{"compound": "gas-phase electron-impact dissociative ionization PbCl + e⁻ → Cl⁺ + Pb + 2e⁻", "method": "B2GP-PLYP-D3(BJ)//ωB97X-D3(BJ)", "remark": "not checked against measurements; an atom's spin-orbit lowering may be too small", "thermochemical onset at 0 K [eV]": 16.18}
{"compound": "gas-phase dissociative ionization e⁻ + BMeEt → BEt⁺ (rearranged) + CH3 + 2 e⁻", "method": "CCSD(T)//ωB97X-D3(BJ)", "remark": "not checked against measurements", "thermochemical onset at 0 K [eV]": 11.74}
{"compound": "the gas-phase dissociative ionization e⁻ + TeOCl → TeCl + O⁺ + 2 e⁻", "method": "r2SCAN-D4//ωB97X-D3(BJ)", "remark": "not checked against measurements", "thermochemical onset at 0 K [eV]": 17.55}
{"compound": "RuOF⁺ + F + 2e⁻ channel in electron ionization of gaseous RuOF2", "method": "ωB97M-V//ωB97X-D3(BJ)", "remark": "not checked against measurements", "thermochemical onset at 0 K [eV]": 13.25}
{"compound": "gas-phase DEA reaction AgCl(PH3) + e⁻ → Ag(PH3) + Cl⁻", "method": "r2SCAN-D4//ωB97X-D3(BJ)", "remark": "not checked against measurements", "thermochemical onset at 0 K [eV]": 0.79}
{"compound": "GeH(PH3)⁺ + H + 2e⁻ channel in electron ionization of gaseous GeH2(PH3)", "method": "r2SCAN-D4//ωB97X-D3(BJ)", "remark": "not checked against measurements", "thermochemical onset at 0 K [eV]": 9.81}
{"compound": "GaCl⁺ + O + 2e⁻ channel in electron ionization of gaseous GaOCl", "method": "B2GP-PLYP-D3(BJ)//ωB97X-D3(BJ)", "remark": "not checked against measurements", "thermochemical onset at 0 K [eV]": 12.98}
{"compound": "gas-phase ion-pair formation e⁻ + BMeBr2 → BMeBr⁺ + Br⁻ + e⁻", "method": "CCSD(T)//ωB97X-D3(BJ)", "remark": "not checked against measurements", "thermochemical onset at 0 K [eV]": 7.73}
{"compound": "dissociative electron attachment to gas-phase IrI(CO)3 producing IrI(CO)2⁻ and CO", "method": "B2GP-PLYP-D3(BJ)//ωB97X-D3(BJ)", "remark": "not checked against measurements", "thermochemical onset at 0 K [eV]": -0.65}
{"compound": "TaCl2(NH2)⁺ + Cl + 2e⁻ channel in electron ionization of gaseous TaCl3(NH2)", "method": "ωB97M-V//ωB97X-D3(BJ)", "remark": "not checked against measurements", "thermochemical onset at 0 K [eV]": 11.41}
{"compound": "gas-phase dissociative electron attachment e⁻ + SiCpF3 → SiCpF2 + F⁻", "method": "B2GP-PLYP-D3(BJ)//ωB97X-D3(BJ)", "remark": "not checked against measurements", "thermochemical onset at 0 K [eV]": 3.55}
{"compound": "gas-phase dissociative electron attachment e⁻ + TiCl3(OPh) → TiCl2(OPh) + Cl⁻", "method": "B2GP-PLYP-D3(BJ)//ωB97X-D3(BJ)", "remark": "not checked against measurements", "thermochemical onset at 0 K [eV]": 0.62}
{"compound": "dipolar dissociation (DD) channel e⁻ + LuF2 → F⁻ + [LuF]⁺ + e⁻ (gas phase)", "method": "B2GP-PLYP-D3(BJ)//ωB97X-D3(BJ)", "remark": "not checked against measurements", "thermochemical onset at 0 K [eV]": 9.48}
{"compound": "gas-phase dissociative electron attachment e⁻ + TaCl3(NMe2) → TaCl2(NMe2) + Cl⁻", "method": "PBE0-D3(BJ)//ωB97X-D3(BJ)", "remark": "not checked against measurements; a ground state's spin is unsure", "thermochemical onset at 0 K [eV]": 1.15}
{"compound": "the gas-phase ion-pair formation e⁻ + Mg(CF3)Cl → MgCl⁺ + CF3⁻ + e⁻", "method": "r2SCAN-D4//ωB97X-D3(BJ)", "remark": "not checked against measurements", "thermochemical onset at 0 K [eV]": 8.76}
{"compound": "gas-phase ion-pair formation e⁻ + InMe(SiH3) → In(SiH3)⁺ + CH3⁻ + e⁻", "method": "B2GP-PLYP-D3(BJ)//ωB97X-D3(BJ)", "remark": "not checked against measurements", "thermochemical onset at 0 K [eV]": 8.29}